Simulation summary

a-Al₂O₃ with OH coverage of 7.2 nm⁻², C atom (in C2H6Al; bonded to 3 H and Al; one of 2 alike) of the adsorbed product of the step O-H* + AlMe3 → O-AlMe2* + CH4, coverage 0.90 per nm² by r2SCAN ΔSCF on r2SCAN+rVV10 geometries (remark: not checked against measurements; one small patch, and a learned potential made the glass; the surface is metastable, as it has a lower form; the product may have lower forms) → C 1s binding energy shift relative to C bonded to 3 H and Al in gas-phase trimethylaluminum -0.78 eV, C 1s core-electron binding-energy shift excluding final-state relaxation, relative to C coordinated by 3 H and Al in gas-phase AlMe₃ 0.15 eV, screening contribution to the C 1s CLS relative to gas-phase trimethylaluminum (C bonded to 3 H and Al) -0.93 eV